First-principles data

formula; space group; case; method; result
AuAg2Sn; C2/m; -; AM05; average DOS within approximately ±0.4 eV of the Fermi level 0.306 states/eV per atom
HT-PtTiGe; -; -; MS2; average DOS within approximately ±0.4 eV of the Fermi level 0.425 states/eV per atom
PbSn4GeSi2; Cm, #8; -; DFT (PBEsol); "average DOS within approximately ±0.4 eV of the Fermi level 0.168 states/eV per atom; highest zone-center phonon frequency of the computed cell 358.8 cm^-1; energy of mixing ΔE_mix (reference states: Sn2GeSi and Sn2PbSi, both in space group C2/m) 7.224 meV atom⁻¹"
OsNb11; Immm, #71; -; r2SCAN meta-GGA; average DOS within approximately ±0.4 eV of the Fermi level 1.078 states/eV per atom
TiNb2Al9; P-3m1; -; HSE06 hybrid DFT; average DOS within approximately ±0.4 eV of the Fermi level 0.419 states/eV per atom
Ga3Mg6Si2Ge; C2, #5; -2.4% biaxial strain in the (001) plane; r²SCAN+SOC; "average DOS within approximately ±0.4 eV of the Fermi level 0.176 states/eV per atom; ΔE vs. the undeformed cell 10.54 meV atom⁻¹; average in-plane stress (tensile positive) -3.597 GPa"
Au3La4Ge; Pmm2, #25; -; r2SCAN meta-GGA; average DOS within approximately ±0.4 eV of the Fermi level 0.850 states/eV per atom
Ag4Rh; I4/m, #87; -; r2SCAN meta-GGA; "average DOS within approximately ±0.4 eV of the Fermi level 0.534 states/eV per atom; highest zone-center phonon frequency of the computed cell 171.0 cm^-1"
Y10BC; C2/m, #12; -; DFT (PBEsol); "average DOS within approximately ±0.4 eV of the Fermi level 1.339 states/eV per atom; highest zone-center phonon frequency of the computed cell 509.5 cm^-1"
ordered PtAl0.25Ga0.75Ge; P-43m, #215; -; mBEEF; average DOS within approximately ±0.4 eV of the Fermi level 0.296 states/eV per atom
VRh3; R-3m; -; HSE12s; average DOS within approximately ±0.4 eV of the Fermi level 0.435 states/eV per atom
W; Im-3m; -; MN15-L; average DOS within approximately ±0.4 eV of the Fermi level 0.444 states/eV per atom
TiWSe3Te; P3m1, #156; -1.5% biaxial strain in the (0001) plane; r²SCAN-L; average DOS within approximately ±0.4 eV of the Fermi level 0.427 states/eV per atom
ZnGeAs2; C2, #5; -; r²SCAN-L; average DOS within approximately ±0.4 eV of the Fermi level 0.077 states/eV per atom
AgCuCa10; I4/mmm, #139; -; HSE06 hybrid DFT; average DOS within approximately ±0.4 eV of the Fermi level 0.818 states/eV per atom
Al2In2N3As; Pm, #6; -; OFR2; average DOS within approximately ±0.4 eV of the Fermi level 0.110 states/eV per atom